Computed values

When a wurtzite CdSe(10-10) slab (space group No. 186) (thickness t = 15.2 Å) is calculated with PBE+D3(BJ) (remark: doubtful: it includes the strain energy of another functional's geometry), the surface energy γ is 0.5 J/m².

We ran DFT-PBEsol on an Al2GeSiO7(010) slab (space group No. 8) (thickness t = 11.8 Å) and found that its surface energy γ is 1.7 J/m².

We ran PW91 on a Pb2SSe(11-20) slab (space group No. 166) (thickness t = 8.5 Å) (remark: doubtful: it includes the strain energy of another functional's geometry) and found that its surface energy γ is 0.2 J/m².

In the lab, Co (Fm-3m) shows a mean surface energy of 2.282 J/m² (high temperature, near melting point). We ran PW91 on a face-centered cubic Co(001) slab (thickness t = 8.8 Å) (remark: doubtful: it includes the strain energy of another functional's geometry) and found that its surface energy γ is 2.5 J/m².

When a SnGeTe2(110) slab (space group No. 123) (thickness t = 9.1 Å) is calculated with DFT (LDA) (remark: doubtful: it includes the strain energy of another functional's geometry), the surface energy γ is 0.4 J/m².

When a WSiC2(10-10) slab (space group No. 186) (thickness t = 10.8 Å) is calculated with DFT-PBE, the surface energy γ is 1.5 J/m².

When an orthorhombic NaTaO3(001) slab (space group No. 62) (thickness t = 5.5 Å) is calculated with DFT-PBE, the surface energy γ is 0.9 J/m².

We ran DFT (LDA) on a CrNb2CN2(010) slab (space group No. 44) (thickness t = 4.3 Å) (remark: doubtful: it includes the strain energy of another functional's geometry) and found that its surface energy γ is 1.8 J/m².